Computed values

Calculations on the elementary step Si2H6(ads) + Cl(ads) → SiH3SiH2(ads) + HCl(ads) on Si-terminated TaSi2(10-12) at a precoverage of 9.2 Cl nm⁻² (slab cell with a surface area of 1.53 nm²) with rev-vdW-DF2 (remark: this method missed its lab check on clean surfaces' barriers; the surface itself rearranges; the layer rearranges into a lower form than its reference; it may split as it lands; the layer rearranges into a higher form than its reference, and a lower one may exist; an adsorbed state may be short-lived; the layer has a lower arrangement that the search missed; the barrier may be too high, as the path starts above the reactants' lowest state; may include a further rebuilding of the surface; the layer is metastable) yield an activation barrier with respect to the separately adsorbed reactants of 2.83 eV. With r²SCAN+rVV10, we obtain for the band of the Si-Cl stretch of Cl bonded to Si (one mode per cell) at the reacting site after the step O-H* + SiMe3Cl → O-SiMe2Cl* + CH4 on alpha-cristobalite SiO2 (101) surface carrying 4.9 × 10¹⁴ single silanols/cm² (1.6 nm² per periodic cell) (remark: such values missed their lab check in r2SCAN+rVV10; the product may have lower forms; less sure, as it couples to atoms that were held) a harmonic vibrational frequency of 461 1/cm and a harmonic wavenumber with deuterium substituted for hydrogen of 444 1/cm. With HSE, we obtain for an O_i center in monoclinic zirconium(IV) oxide (P21/c) (total spin moment of 0 μB in the 0 charge state and 1 μB in the -1 charge state) (remark: a lower electronic state was found; one charge is never the lowest (negative U); from an extrapolated curve; such values missed their lab check) a reorganisation energy λ for q = -1, starting at the q = 0 equilibrium geometry of 3.71 eV. With RPBE//r²SCAN+rVV10, we obtain for the etch step (*C)2SiH2 + H(g) → (*C)SiH2• + *CH (H• breaking the Si-C back bond, from the C side; once the site has reacted with 1 H2) on 4H-SiC(0001) surface with each topmost Si atom terminated by one H atom (A_cell = 0.98 nm²) (remark: not checked against measurements; on the hexagonally stacked one of this polytype's two terraces) a net energy change from non-interacting reactants to product at the preferred site among those tested of -0.49 eV. Calculations on one impact of a neutral 25 eV Ar atom on hydroxylated monoclinic HfO2(001), with 7.6 bridging OH per nm², after adding 7.6 HF per nm² (incident at 90° to the surface plane, undeflected path 1.80 Å from H and 0.96 Å from F, respectively 0.1 Å above and 0.9 Å below the highest host atom, depth positive below that atom, target temperature 0 K) with r²SCAN molecular dynamics (remark: the total energy wasn't well conserved; one trajectory, not a mean) yield a net potential-energy increase ΔEp after 303.8 fs of 10.61 eV. Calculations on a neutral O atom on C's site in H-covered 4H-SiC(11-20) (1.07 nm² cell) with r²SCAN+rVV10 (remark: includes a rearrangement of the surface; its k-points omit Γ, so the gap may be too wide) yield a highest occupied level of the slab (with O in the fourth atomic layer, relative to vacuum) of -4.07 eV and a lowest unoccupied level of the slab (with O in the fourth atomic layer, relative to vacuum) of -2.15 eV. With RPBE//rev-vdW-DF2, we obtain for SiH3N(CH3)2* → N(CH3)2* + SiH3* on acac-precovered (2.6 nm⁻²) Co/Si-terminated CoSi(100) (1.56 nm² cell, acac: acetylacetonate) (remark: only an estimate, as no saddle converged; it binds differently on the clean surface; the clean surface's cell may differ in width) an ETS(covered) − ETS(clean), both relative to the gas phase of 1.61 eV. With GGA-PBEsol, we obtain for interstitial O hopping along the (101) twin boundary in C54-type TiSi2 (cell setting with a < b < c) (remark: not checked against measurements) a migration energy along [010] of 0.94 eV, a migration energy along [-101] of 0.87 eV, a migration barrier along the easiest direction, referenced to bulk of 0.51 eV and a migration barrier in the easiest direction minus the bulk's, plus the segregation energy of 0.13 eV.